Q: What does DFT-r2SCAN give for one helium atom introduced into the amorphous TaN structure (in one cell, at the most stable site, with nearby atoms N 2.16, N 2.30, N 2.33, N 2.41, Ta 2.49, Ta 2.65, Ta 2.97, Ta 3.01, Ta 3.06, Ta 3.09 Å away, without zero-point energy) (remark: not checked against measurements; a learned potential made the glass)?
A: The minimum solution energy per He atom, referenced to gaseous He is 0.89 eV.